{"formula": "a free-standing (211) film of 5 cation layers cut from antipolar orthorhombic (Pbca) Hf0.5Zr0.5O2", "case": "indexed on a 10.0 × 5.2 × 5.1 Å cell, Hf and Zr in alternate planes, with 8 H2O taken up on each face per 90 Å² cell", "xc": "r2SCAN+rVV10", "remark": "not checked against measurements; some molecules are loosely bound and turn easily; sensitive to the arrangement of H", "layer-averaged cation Bader charge (cation layer 1, numbered from the side with the higher vacuum level) [e]": 2.68, "layer-averaged cation Bader charge (cation layer 2, numbered from the side with the higher vacuum level) [e]": 2.67, "layer-averaged cation Bader charge (cation layer 3, numbered from the side with the higher vacuum level) [e]": 2.67, "layer-averaged cation Bader charge (cation layer 4, numbered from the side with the higher vacuum level) [e]": 2.67, "layer-averaged cation Bader charge (cation layer 5, numbered from the side with the higher vacuum level) [e]": 2.68}